First-principles data

ZnSnS2 (P3m1) by hybrid DFT (HSE06) => calculated E_g^dir 1.76 eV, calculated E_g^SOC 1.40 eV